First-principles data

chalcopyrite AgGaSe₂, +1.5% biaxial strain in the (001) plane | DFT-PBE | calculated E_g 0.27 eV; vs measured: unstrained AgGaSe2 (chalcopyrite, I-42d): band gap 1.83 eV (300 K)
Co2AsI, sheet, on the lattice of Fe2AsI | DFT-HSE06 (remark: doubtful: this k-mesh is coarse for a metal) | E_vac − E_F 4.67 eV
PtNiAl₃ (space group P3m1, no. 156), -1.5% biaxial strain in the (11-20) plane | DFT-PBEsol | lattice parameter a 4.074 Å | c-axis lattice parameter 4.964 Å | crystallographic density D_x 7.688 g/cm3 | mean nearest-neighbour (NN) spacing 2.435 Å | min. Pt–1NN distance 2.463 Å | longest Pt–X distance (X = first-shell neighbor) 2.828 Å
antifluorite Mg₂Pb, +2% uniaxial strain along [110] | EAM (force field) (remark: without LO-TO splitting) | top zone-centre optical mode 164 cm⁻¹
Ba (space group Im-3m) | DFT-r2SCAN (remark: doubtful) | mean Fermi speed 3.768 10⁵ m/s
SnSe2, sheet | SevenNet-0 (machine-learned potential) (remark: without LO-TO splitting) | top zone-centre optical mode 189 cm⁻¹
AuGaTe₂ (space group P4/mmm, no. 123), P4/mmm order with 50% unlike pairs | DFT-PBE (remark: doubtful) | energy per atom referenced to the P4/nmm atomic arrangement -2.957 meV per atom
YBiIn2O6 (space group P-3m1) | DFT-PBEsol | min. optical phonon freq. at Γ (imag. as negative) 26.33 cm⁻¹
Cu₂AsCl (space group P6̄m2, no. 187) | PBE+D3(BJ) | D(E) averaged from about 0.4 eV below to about 0.4 eV above E_F 0.278 states/eV per atom
hcp Al (space group P63/mmc) | DFT-PBEsol | min. optical phonon freq. at Γ (imag. as negative) 141.4 cm⁻¹
Ga₂AlP₂Sb (space group P3m1, no. 156) | PET-OMAD-S (machine-learned potential) | atomic volume 22.7 Å³/atom
ordered Al₀.₅Ga₁.₅O₃ (space group Cm, no. 8), +2% biaxial strain in the (010) plane | DFT-PBEsol (remark: doubtful) | directional harmonic mean hole mass ⟨1/m_h*⟩⁻¹ 3.429 m_0
PdLi₃ (space group Pm3̄m, no. 221) | r2SCAN+rVV10 (remark: without LO-TO splitting) | top zone-centre optical mode 437 cm⁻¹
LiLaW2O8 (space group I-4), -1% biaxial strain in the (001) plane | DFT-PBE | calculated direct band gap 4.041 eV
SiSn (space group P3m1) | GW (G₀W₀@PBE) | calculated direct band gap 0.908 eV
RbLiTa₂O₆ (space group P4/mmm, no. 123) | DFT-PBEsol (remark: without LO-TO splitting) | top zone-centre optical mode 896 cm⁻¹